{"compound": "orthorhombic silicon dioxide", "space_group": "Pna21", "system": "(010) surface, 7.1 Å thin film", "method": "DFT (LDA)", "ionization energy [eV]": 8.39, "observed": "SiO2 (amorphous): ionisation energy = 9.4 eV"}
{"compound": "MgZnO2", "space_group": "Pmn21", "system": "(100) surface, 8.3 Å film", "method": "DFT-PBE", "electron affinity [eV]": 3.63}
{"compound": "orthorhombic cesium lead tribromide", "space_group": "Pnma", "system": "(010) surface, 9.0 Å thin film", "method": "MACE-MPA-0 (machine-learned potential)", "surface energy [J/m²]": 0.14}
{"compound": "tetragonal WMo", "space_group": "P4/mmm", "system": "(110) surface, 6.7 Å thin film", "method": "WC", "density of states within about 0.2 eV of the Fermi level [states/eV per atom]": 1.027}
{"compound": "tetragonal Hf2N2O", "space_group": "I4/mmm", "system": "(101) surface, 11.2 Å thin film", "method": "DFT-PBEsol", "calculated smallest direct gap [eV]": 2.756}
{"compound": "monoclinic Hf6CN5", "space_group": "P2/m", "system": "Hf-site Sb (SbHf) (site 2 of 4), Sb doping level: 16.7%", "method": "DFT (LDA)", "density of states within about 0.4 eV of the Fermi level [states/eV per atom]": 0.271}
{"compound": "monoclinic In2GaBAlSb5", "space_group": "C2", "method": "PET-OMat-S (machine-learned potential)", "volume [Å³ per atom]": 29.8}
{"compound": "monoclinic WMo3O12", "space_group": "Pm", "system": "O-site P (PO) (site 4 of 12), P doping level: 4.17%", "method": "rVV10", "calculated widest gap near the Fermi level [eV]": 0.321, "calculated gap between filled and empty levels [eV]": 0.210}
{"compound": "TiSnSe4", "space_group": "Imma", "system": "(110) surface, 5.2 Å film", "method": "DFT-PBEsol", "ionization energy [eV]": 5.59}
{"compound": "cubic Sr2FeH6", "space_group": "Fm-3m", "system": "(111) surface, 17.2 Å thin film", "method": "TPSS", "remark": "doubtful: it includes the strain energy of another functional's geometry", "surface energy [J/m²]": 0.49}
{"compound": "tetragonal boron nitride", "space_group": "I-4m2", "system": "neutral missing B atom (VB), 32-atom supercell at -2% (001) epitaxial strain", "method": "DFT (LDA)", "remark": "doubtful: the moment doesn't fit the electron count, so bands are partly filled on this k-mesh", "net spin moment of the cell [μB]": 2.752, "largest spin moment on one atom [μB]": 0.391}
{"compound": "D022 VNi3", "system": "(100) surface, 7.1 Å thin film", "method": "PET-OMat-S (machine-learned potential)", "surface energy [J/m²]": 2.69}
{"compound": "IrPtO4", "space_group": "Pmmm", "method": "MACE-MPA-0 (machine-learned potential)", "highest zone-centre vibration of the computed cell [cm⁻¹]": 637.9}
{"compound": "α-caesium chloride", "method": "DFT-PBEsol", "lattice constant a [Å]": 4.071, "density [g/cm³]": 4.144, "mean distance to the nearest neighbour [Å]": 3.525, "mean distance from Cs to its 8 nearest neighbours [Å]": 3.525, "observed": "a = 4.11 Å (CsCl type, 298 K), density = 3.988 g/cm³ (single crystal, 298 K)"}
{"compound": "Fe2NiAl3", "space_group": "P-3m1", "method": "PET-OMat-S (machine-learned potential)", "transverse speed of sound in a polycrystal [km/s]": 4.338, "elastic Debye temperature [K]": 629.1}
{"compound": "Ni2B", "space_group": "I4/mcm", "system": "(101) surface, 6.5 Å film", "method": "DFT-PBE", "surface energy [J/m²]": 2.26}